Compound & Symmetry & Case & experiment & Functional & Longitudinal sound velocity v$_{l}$ (polycrystalline) [km/s] & v$_{t}$ (polycrystal) [km/s] & Θ$_{D}$ (elastic) [K] \\
\hline
Cs$_{2}$HgSe & Fm$\bar{3}$m & on the lattice of Cs2HgTe & - & DFT-PBEsol & 1.727 & 1.022 & 96.48 \\
KMgF$_{3}$ & Pm$\bar{3}$m & on the lattice of KMnF3 & unstrained KMgF3 (cubic perovskite, Pm-3m): transverse speed of sound = 3.934 km/s (293 K, Hill average of single-crystal elastic constants, ultrasonic pulse); unstrained KMgF3 (perovskite, Pm-3m): longitudinal speed of sound = 6.683 km/s (single crystal, 298 K, Hill average of single-crystal constants, ultrasonic pulse), Debye temperature = 556.5 K (single crystal, 293 K, from elastic constants, from Hill average velocities, ultrasonic pulse) & DFT-PBE & 5.285 & 3.299 & 437.0 \\
Ru$_{3}$Ge & Pm$\bar{3}$m & - & - & PET-OMat-S (machine-learned potential) & 4.896 & 1.480 & 207.5 \\
Ta$_{4}$Co$_{7}$Ge$_{6}$ & Im$\bar{3}$m & - & - & MACE-MPA-0 (machine-learned potential) & 5.417 & 2.978 & 415.5 \\
GaRu$_{3}$C & Pm$\bar{3}$m & - & - & PET-OMat-S (machine-learned potential) & 6.505 & 3.654 & 515.1 \\
Ag$_{2}$Y & Fd$\bar{3}$m & on the lattice of Li2Y & - & PET-OMat-S (machine-learned potential) & 2.896 & 1.288 & 150.4 \\
HfPtSi & F-43m & - & - & PET-OMat-S+D3(BJ) (machine-learned potential) & 4.662 & 2.447 & 308.9 \\
δ-VN & - & - & Debye temperature = 420 K (B1, calorimetric, computed per mole of metal atoms, not per mole of all atoms, low-temperature specific heat) & PET-OMAD-S (machine-learned potential) & 9.069 & 4.898 & 799.6 \\